Simulation summary

crystal; theory; result
orthorhombic SrSnO3(010)/cubic Ge(100); r²SCAN+rVV10 with HSE06 band edges; "valence-band edge of SrSnO3 above that of Ge -3.11 eV; conduction-band edge of SrSnO3 above that of Ge -0.211 eV"
orthorhombic LaScO3(100)/tetragonal BaTiO3(110); r²SCAN+rVV10 with HSE06 band edges; "valence-band edge of LaScO3 above that of BaTiO3 -0.199 eV; conduction-band edge of LaScO3 above that of BaTiO3 2.36 eV"
hexagonal InN(11-20)/cubic SiGe(110); r²SCAN+rVV10 with HSE06 band edges; "valence-band edge of InN above that of SiGe -1.58 eV; conduction-band edge of InN above that of SiGe -1.90 eV"
β-ZrMo2O8(20-1)/tetragonal BaS3(101); r²SCAN+rVV10 with HSE06 band edges; "valence-band edge of ZrMo2O8 above that of BaS3 -3.56 eV; conduction-band edge of ZrMo2O8 above that of BaS3 -1.68 eV"